| formula | space group | case | theory | result |
|---|---|---|---|---|
| tetragonal Cu$_{2}$InBSe$_{4}$ | I$\bar{4}$2m, no. 121 | - | r2SCANh | cell volume per atom 20.3 Å^3/atom |
| HfTi5N5 | C2/m | - | DFT (LDA) | bulk modulus B 267 GPa |
| orthorhombic KTlS$_{3}$ | Cmc2$_{1}$, no. 36 | - | hybrid DFT (HSE06) | theoretical band gap E$_{g}$ 1.68 eV |
| Pd5B2 | C2/c | (100) surface | RPBE | E$_{surf}$ 1.15 J m-2 |
| Sr3PdGe3 | C2/m | - | r2SCAN+rVV10 | density 5.31 g/cc; ΔE vs. competing phases 22 meV/atom; cohesion energy 3.95 eV/atom; DOS at the Fermi level 0.38 per eV per atom |
| orthorhombic UReB$_{4}$ | Pbam, no. 55 | - | r2SCAN+rVV10 | formation energy per atom -0.57 eV/atom |
| (0001) yttrium hypocarbide electride surface | R$\bar{3}$m, no. 166 | - | RPBE | sulfur adsorption energy calculated with the RPBE functional -3.37 eV |
| tetragonal triniobium germanide | P4$_{2}$/n, no. 86 | - | DFT (r2SCAN) | shear modulus 69 GPa; modulus of elasticity 185 GPa |
| rhombohedral Sr$_{2}$AgO$_{2}$Cl | R$\bar{3}$m, no. 166 | - | DFT (r2SCAN) | density 4.38 g/cc; ΔE vs. competing phases -5 meV/atom; cohesion energy 4.53 eV/atom |
| (110) monoclinic rubidium dititanate surface | C2/m, no. 12 | - | DFT (r2SCAN) | E$_{surf}$ 0.50 J m-2 |
| Rb2Zn3S4 | Ibam | - | DFT (r2SCAN) | density 3.80 g/cc; ΔE vs. competing phases -24 meV/atom; cohesion energy 3.11 eV/atom |
| orthorhombic Sc$_{4}$HgS$_{2}$ | Cmcm, no. 63 | - | DFT (r2SCAN) | elongation of the Wulff shape 1.15; flatness of the minimum-surface-energy crystal shape 1.01; Wulff area fraction of the main facet family 54 %; surface energy weighted by Wulff facet area fractions 1.051 J m-2; formation energy of a 5 nm nanoparticle -1.231 eV/atom; Wulff shape sphericity Ψ 0.90 |